## Cs3Au2I (space group C2/c)
r2SCAN results
V/N: 52.0 Å³ per atom

## Sr3Mg2In9 (space group C2/m), Ag-on-In substitution (8-fold site), 1 in every 18 substituted
r2SCAN+rVV10 results
average DOS within approximately ±0.4 eV of the Fermi level: 0.316 states/eV per atom

## Ba4Mg4Pb3Ge (space group I4mm)
PBEsol results
longitudinal wave speed cL in a polycrystal: 3.186 km/s
transverse acoustic velocity vT in polycrystalline form: 1.881 km/s
Debye temperature derived from elastic moduli: 195.9 K

## La4RuCu2Au (space group Pmm2)
r2SCAN+SOC results
average DOS within approximately ±0.4 eV of the Fermi level: 0.760 states/eV per atom
mixing energy relative to La4RuCu3 and La4RuAu3 in the Pmm2 structure: 4.403 meV per atom

## Nb4Ru5Ni (space group C2/m), (100) surface plane, 13.4 Å thick film
PBEsol results
E_vac − EF: 3.80 eV

## PtPd8 (space group I4/mmm), neutral Pd vacancy (next to 10 Pd and 2 Pt), 27-atom cell, Pd-rich
PBEsol results
ΔEf: 1.49 eV

## Ti6MoCu (space group I4/mmm), (100) surface plane, 8.6 Å thick film
EAM (force field) results
surface energy per unit area: 1.45 J/m²

## Cs2Sb (space group Pnma), neutral Cs vacancy (11-fold site), 48-atom cell
PBEsol results
remark: doubtful
net spin magnetisation per cell: 0.457 μ_B

## rhombohedral ScCuO2, Ag-on-Sc substitution, doped with 14.3% silver
PBEsol results
net spin magnetisation per cell: 2 μ_B
largest single-site spin moment (m_max): 0.446 μ_B

## Zr2Pd2Cu2GaAl (space group P-4m2), In substituting for Pd, 25% In
PBEsol results
average DOS within approximately ±0.4 eV of the Fermi level: 0.334 states/eV per atom

## GaAlBAs2P (space group C2)
HSE06 results
calculated band-gap energy: 1.26 eV

## ScCoGe (space group P-62m), (10-10) surface plane, 16.5 Å thick film
HSE06 results
calculated band-gap energy: 0.00 eV

## MnFeGa (space group I4mm)
PBEsol results
lattice parameter along the a axis: 2.596 Å
cell length c: 10.04 Å
calculated density: 8.857 g/cm3
average nearest-neighbor distance: 2.406 Å
minimum distance between any two atoms: 2.337 Å

## LaScTl2Se4 (space group P2/m), Zn-on-Tl substitution (site 2 of 2), 1 in every 8 substituted
LDA results
remark: doubtful
net spin magnetisation per cell: 0.000 μ_B
largest single-site spin moment (m_max): 0.000 μ_B

## AgSCO3F3 (space group R-3), sheet, 1 layer
r2SCAN+D3(BJ) results
directionally averaged hole effective mass (harmonic mean): 1.735 m₀

## TaW3S4Se4 (space group Cm)
rev-vdW-DF2 results
average DOS within approximately ±0.4 eV of the Fermi level: 0.274 states/eV per atom

## Ba2CdB2O6 (space group C2/m), (100) surface plane, 8.5 Å thick film
PBEsol results
E_vac − E_CBM: 1.56 eV

## Nb13Pd3 (space group Amm2), Hf-on-Nb substitution (site 5 of 7), 1 in every 26 substituted
r2SCAN+rVV10 results
substitution energy: -0.04 eV

## VCo3Ni4 (space group I4/mmm), (100) surface plane, 6.9 Å thick film
r2SCAN results
remark: doubtful
net magnetic moment μ: 0.79 μB/atom

## CaYPt2 (space group P4/mmm), (110) surface plane, 7.3 Å thick film
PBEsol results
remark: doubtful
average DOS within approximately ±0.2 eV of the Fermi level: 0.574 states/eV per atom

## Cs2KCdF6 (space group C2/m), neutral F vacancy (4-fold site), 30-atom host supercell
GAM results
average DOS within approximately ±0.4 eV of the Fermi level: 0.750 states/eV per atom

## CoAuAgSn2 (space group P3m1), (11-20) surface plane, 8.7 Å thick film
HSE03 results
remark: doubtful: the cells may differ in a second way, such as a distortion that only some of them made, so their differences needn't come from the stated change
E_vac − EF: 4.31 eV

## Pt2Pd5 (space group C2/m), (001) surface, 6.1 Å film
HSE06 results
calculated band-gap energy: 0.00 eV

## Ti2Ni3Cu (space group P-3m1), (11-20) surface, 4.1 Å film
PBEsol results
average DOS within approximately ±0.2 eV of the Fermi level: 0.975 states/eV per atom